At the r²SCAN level, the Co vacancy on Si-terminated fluorite CoSi2(311) (bulk-truncated surface, most stable termination) (remark: not checked against measurements; a lower path may exist; a lower form of the defect may exist; may depend on the cell's size; this ideal face wouldn't be stable in equilibrium) shows an absolute value of the imaginary vibrational frequency at the transition state, along [0-11] of 1.8 THz.